Calculated properties

| formula | space group | case | theory | remark | result |
|---|---|---|---|---|---|
| F6 Ge2 Sr1 | C2/c | - | r²SCAN | - | shear modulus 10.0 GPa; Young's modulus 25.1 GPa; Poisson ratio 0.25; density 3.40 g/cm³; hydrostatic bulk modulus 14.4 GPa; universal anisotropy index 3.4 |
| Cr2 Mn1 Se4 | Fd-3m | - | r²SCAN | - | bulk modulus 75 GPa |
| C10H14Cl2N10O | P2/c | - | r²SCAN+rVV10 | - | electron effective mass 5.40 electron masses |
| FeSeO4 | Cmcm | - | HSE06 | - | calculated least direct gap 2.74 eV |
| Cu1 Eu1 O2 | R-3m | 151Eu nuclear gamma resonance (NGR) spectrum | r²SCAN | - | isomer shift against EuF3 (Eu) 0.0 mm/s |
| Co2 Hf7 Sn2 | Imm2 | - | r²SCAN | - | permittivity at 633 nm (ε1) 2.0; permittivity at 633 nm (ε2) 19 |
| Br8 Co2 Pu1 | C2/m | - | r²SCAN+U+rVV10 | - | electron density of states mass 15 m_e; effective density of conduction states at 300 K 1.4e+21 per cm³; distance to the next conduction band of its spin 0.16 eV; hole mass 2.3 m_e; hole density of states mass 3.8 m_e; effective density of valence states at 300 K 1.9e+20 per cm³ |
| NbRh6Pt2 | C2/m | - | r²SCAN | - | permittivity at 633 nm (ε1) -17; permittivity at 633 nm (ε2) 36 |
| Pu2Rh3Si | R-3m | - | r²SCAN | - | calculated band gap with spin-orbit coupling 0.00 eV |
| As1 La6 Sb3 Se2 | C2/m | - | r²SCAN+rVV10 | - | electrons per atom (filled shells, La 5d) 2.0; electrons per atom (filled shells, La 4f) 0.2; band centre from the Fermi level (filled shells, La 4f) -2.04 eV; electrons per atom (filled shells, Sb 5s) 1.5; band centre from the Fermi level (filled shells, Sb 5s) -9.08 eV; electrons per atom (filled shells, Sb 5p) 3.7 |
| Ag1 In1 Mg2 | I4/mmm | - | r²SCAN | - | interband ε2 (0.5 eV) 116; interband ε2 (0.75 eV) 65; interband ε2 (1 eV) 37; interband ε2 (1.25 eV) 27; interband ε2 (1.5 eV) 20; interband ε2 (2 eV) 20 |
| In2 Li2 Mg1 Pd2 | R-3m | - | r²SCAN | - | permittivity at 633 nm (ε1) -13; permittivity at 633 nm (ε2) 7.9 |
| K2ThGe2O6 | C2/m | - | r²SCAN | - | energy above hull 32 meV/atom; cohesive energy 5.38 eV/atom; density 4.88 g/cm³; formation energy with spin-orbit coupling -2.433 eV/atom |
| Ge1 K2 Np1 Se4 | P2/m | - | r²SCAN+rVV10 | - | electron mass (along b) 3.9 m_e; electron mass (at 4° from a) 35 m_e |
| DyIrIn | P-62m | - | r²SCAN | - | plasma frequency 3.22 eV; rms Fermi velocity 3.83 ×10⁵ m/s; resistivity times mean free path 19.6 ×10⁻¹⁶ Ω m²; lowest plasma frequency 2.61 eV; highest plasma frequency 4.18 eV; resistivity times mean free path along best axis 11.5 ×10⁻¹⁶ Ω m² |
| nickel germanide (NiGe) | P63/mmc | - | r²SCAN | - | quadrupole coupling size (Ge) 24.3 MHz; highest NQR line (Ge) 4.05 MHz |
| Rb3La3NpSe8 | R-3m | - | r²SCAN+rVV10 shifted to the HSE06 gap | - | refractive index at long wavelengths 2.17; electronic permittivity 4.71; refractive index at 589 nm 2.29; birefringence at long wavelengths 0.161; birefringence at 589 nm 0.215; onset of direct absorption at 1 per μm 2.64 eV |
| Ag3RuI2F6 | C2/m | - | HSE06 | - | calculated band gap 0.9 eV |
| PdPt5 | Cmmm | - | r²SCAN | - | states at the Fermi level per eV per atom of its element (Pd 4d) 1.10; states at the Fermi level per eV per atom of its element (Pt 5d) 1.10 |
| Ge1 Ni1 Se1 | P21/c | - | r²SCAN | - | quadrupole coupling size (Ge) 50.9 MHz; highest NQR line (Ge) 8.35 MHz; field gradient Vzz (Se) -5.82 ×10²¹ V/m²; field gradient's asymmetry (Se) 0.40 |
| GdPt2Sn | P63/mmc | - | r²SCAN | metallic, and in good metals electrons carry most of the heat | bulk over shear modulus 2.67; longitudinal sound speed 3.90 km/s; transverse sound speed 1.95 km/s; mean sound speed 2.19 km/s; Debye temperature 238 K; minimum lattice thermal conductivity 0.58 W/(m K) |
| ordered Sr0.7Ca0.3 | C2/m | - | r²SCAN | - | elastic constant (C46) 0.0 GPa |
| Cu1 Ge2 Ni1 Sr1 | I-4m2 | - | r²SCAN | - | states at the Fermi level 0.53 per eV per atom |
| Au1 Cu6 Pt3 | P21/m | - | r²SCAN | - | mean Bader basin volume (Pt) 17.1 Å³; mean Bader basin volume (Cu) 10.7 Å³; mean Bader basin volume (Au) 17.9 Å³ |